Simulation summary

PBEsol run on BrI₂K₂Na (space group Immm) finished: V/N = 37 Å³/atom
PBEsol run on BaGaSrZn (space group R3m) finished: bulk elastic modulus = 15 GPa
r2SCAN+D3(BJ)-ATM run on Cs4OBrI (space group I4mm) finished: theoretical direct gap E_g,dir = 1.212 eV
PBEsol run on BaO₃Pd (space group P6₃22), in the unit cell of CaPdO₃ finished: theoretical band gap = 1.6 eV
r2SCAN run on ordered EuRh₂As₀.₅P₁.₅ (space group Amm2) finished: total magnetic moment per atom = 1.3 Bohr magnetons per atom
r2SCAN run on CdCl₆K₂Sr (space group Fm3̄m) finished: V/N = 32 Å³/atom
AM05 run on Al2AsSb (space group P4/nmm) finished: V/N = 20 Å³/atom
optPBE-vdW run on CaPb₂SnTe₄ (space group P2/m), [001] axis strained uniaxially by -1.2% finished: V/N = 35 Å³/atom
HISS run on LaRu2Ge2 (space group I4/mmm) finished: theoretical band gap = 0.0 eV
HSE06 run on AgCl₄Cu₃ (space group I4̄2m), (001) in-plane biaxial strain of +1.6% (remark: without LO-TO splitting) finished: maximum zone-center phonon frequency (no LO-TO splitting) = 223 cm^-1
LDA run on ClCsF₂ (space group Pnnm) finished: ΔE_f = -1.9 eV atom⁻¹
r2SCAN run on ordered Sr₀.₂Ca₀.₈O (space group C2/m), +1.6% biaxial strain in (001), no Poisson relaxation finished: mean nearest-neighbour (NN) spacing = 2.394 Å, minimum distance from Ca to its nearest neighbors = 2.354 Å, longest Ca bond length in the first coordination shell = 2.486 Å